Calculated properties

Calculations on cubic RbKNaAgF6 (space group F-43m) with SOGGA yield a V/N of 15.7 Å^3/atom.

With r²SCAN+rVV10, we obtain for orthorhombic La3Ag2NiGa2Sn (space group Ima2) a V/N of 22.8 Å^3/atom.

With PET-OMAD-S (machine-learned potential), we obtain for hexagonal Y3Ni2Ag3 (space group P-62m) a V/N of 19.6 Å^3/atom.

Calculations on monoclinic Rb2PbCl4 (space group C2/m) with BEEF-vdW yield a V/N of 34.9 Å^3/atom.